Crystal; Space group; Case; Theory; Remark; Result
stibnite antimony trisulfide; #62; Pb_Sb defect, Wyckoff position 4c, coordinated by 6 S at an average distance of 2.84 Å; r2SCAN+rVV10 with HSE06 band edges; "spin-orbit coupling matters here, and is left out; this method missed its lab check"; "(+/-) charge transition level above the VBM 0.40 eV; (+/-) charge transition level below the CBM 1.43 eV"
beta-silicon carbide; -; vanadium-on-Si substitution, total magnetic moment 1 μB for q = 0 and 2 μB for q = -1; DFT (r2SCAN); "one charge would lose its carrier to a band; this method missed its lab check"; "(0/-) charge transition level above the VBM 1.84 eV; (0/-) charge transition level below the CBM -0.12 eV"
α-quartz germanium dioxide; -; H_i defect, total magnetic moment 1 μB for q = 0 and 0 μB for q = -1; hybrid DFT (HSE06); one charge is never the lowest (negative U); "(0/-) charge transition level above the VBM 4.44 eV; (0/-) charge transition level below the CBM 1.15 eV"
ordered AlSb0.5As0.5; #115; O_As defect, atomically ordered alloy; DD-RSH-CAM; "spin-orbit coupling matters here, and is left out; this method missed its lab check"; "(+/-) charge transition level above the VBM 0.75 eV; (+/-) charge transition level below the CBM 0.67 eV"
α-arsenic telluride; #12; Nb_As defect, Wyckoff position 4i, 6-fold coordinated by Te, average bond length 2.87 Å; r2SCAN+rVV10 with HSE06 band edges; "not converged with the cell's size; spin-orbit coupling matters here, and is left out; less sure for a partly filled d or f shell; a charge may not be stable; this method missed its lab check"; "(+/2-) charge transition level above the VBM 0.62 eV; (+/2-) charge transition level below the CBM 0.14 eV"
interstitial Zr inside the layer in free-standing monolayer ZrNCl (β); -; -; rev-vdW-DF2; "the same atoms are lower as another defect; such values missed their lab check"; "(+/0) charge transition level above the VBM 1.33 eV; (+/0) charge transition level below the CBM 0.58 eV; (+1/0) transition level referenced to vacuum -5.55 eV"
h-boron nitride; #194; P_i defect; G₀W₀@r2SCAN + r2SCAN+rVV10 relaxation energies; "a lower state may be missing; an unsure finite-size correction; the host's gap may be too narrow; not converged with the cell's size; not checked against measurements"; (-/3-) charge transition level above the VBM 5.00 eV
silicon; -; C_i–In_Si pair, total magnetic moment 1 μB for q = 0 and 0 μB for q = -1; HISS; this method missed its lab check; "(0/-) charge transition level above the VBM 0.88 eV; (0/-) charge transition level below the CBM 0.55 eV"
hexagonal lanthanum oxide; -; Sb_La defect, total magnetic moment 1 μB for q = +1 and 0 μB for q = 0; DD-r2SCAN; one charge is never the lowest (negative U); "(+/0) charge transition level above the VBM 2.35 eV; (+/0) charge transition level below the CBM 3.68 eV"
ordered In0.5Al0.5P; #115; Mo_i defect; r2SCAN with HSE06 band edges; "a lower state may be missing; less sure for a partly filled d or f shell"; "(2+/+) charge transition level above the VBM 0.66 eV; (2+/+) charge transition level below the CBM 1.60 eV; (+/0) charge transition level above the VBM 1.16 eV; (+/0) charge transition level below the CBM 1.11 eV"
ordered Hf0.5Zr0.5O2; #7; Ta_Hf–Sr_Hf pair, atomically ordered alloy, global-minimum geometry for each charge state q; DD-r2SCAN; "the spin is unsure; the pair may not be bound; its two charges lie on unlike sites or axes; not checked against measurements"; "(2-/3-) charge transition level above the VBM 5.79 eV; dε(-2/-3)/dP, referenced to the VBM 14 meV/GPa; ∂(E_CBM − ε(-2/-3))/∂P 0 meV/GPa"
interstitial Rh in amorphous GeSe; -; mean of per-cell minimum-energy sites; DFT (r2SCAN); "not checked against measurements; a learned potential made the glass; charge or spin leaves the guest in some cells"; (0/-) charge transition level above the VBM 0.53 eV
bixbyite In2O3; Ia-3; Ga on In's site next to a vacancy of In, on the In site with 6 O neighbours at a mean 2.19 Å and the In site with 6 O neighbours at a mean 2.19 Å, net spin 0 μB at charge -1 and 1 μB at charge -2, in a metastable form at charge -1; hybrid DFT (HSE06); one charge is never the lowest (negative U); "(-/2-) charge transition level above the VBM 2.23 eV; (-/2-) charge transition level below the CBM 0.38 eV"
rhombohedral Bi2Te3; R-3m; interstitial Ru; hybrid DFT (HSE06); "a lower state may be missing; spin-orbit coupling matters here, and is left out; less sure for a partly filled d or f shell; a charge may not be stable; this method missed its lab check"; "(2+/+) charge transition level above the VBM 0.60 eV; (2+/+) charge transition level below the CBM 0.27 eV; (+/0) charge transition level above the VBM 0.73 eV; (+/0) charge transition level below the CBM 0.13 eV; (0/2-) charge transition level above the VBM 0.81 eV; (0/2-) charge transition level below the CBM 0.06 eV"
corundum (alumina); -; Si_Al–Ge_Al pair, ground-state configuration in each charge state; DFT (r2SCAN); not checked against measurements; "(0/2-) charge transition level above the VBM 5.85 eV; dε(0/-2)/dP, referenced to the VBM 48 meV/GPa; ∂(E_CBM − ε(0/-2))/∂P 2 meV/GPa"
gallium arsenide; -; V_Ga–Be_Ga pair, total magnetic moment 3 μB for q = -1 and 2 μB for q = -2, metastable configuration at q = -1; hybrid DFT (HSE06); "the spin is unsure; the pair isn't bound at some charges"; "(-/2-) charge transition level above the VBM 0.36 eV; (-/2-) charge transition level below the CBM 0.99 eV"